r2SCAN meta-GGA gives CaRu2SiP (space group I4mm) a ΔH_f of -0.9 eV/atom.
r²SCAN+rVV10 gives Ra3Mg2Sb4 (space group C2/m) a ΔH_f of -1.0 eV/atom.